First-principles data

crystal	case	method	remark	result
reaction Ru(dmpd)* + O* → Ru* + CH3C(CH2)CHC(CH3)CH2O* on Ru(0001)	dmpd: 2,4-dimethylpentadienyl	rev-vdW-DF2	this method missed its lab check; the saddle is only one stage's, and another may be higher; DFT didn't follow the whole path; the saddle is mainly another motion than the bond's breaking	ETS − EIS, with the reactants adsorbed separately as the initial state 2.39 eV
Ruddlesden-Popper-type Ba₂TiO₄	sp. gr. I4/mmm, zero external stress, indexed on the ideal Ruddlesden-Popper cell, b ≥ a	LDA	the same calculation in r2SCAN+rVV10 missed its lab check; functionals give different space groups	frequency of the soft mode polarized along a 71 1/cm; soft TO mode frequency for E ∥ b 71 1/cm; soft TO mode frequency for E ∥ c 193 1/cm; soft-mode fraction of the ionic dielectric constant along a 0.99; relative contribution of the soft mode to the lattice dielectric constant along b 0.99; fraction of the c-axis ionic permittivity due to the soft mode 0.50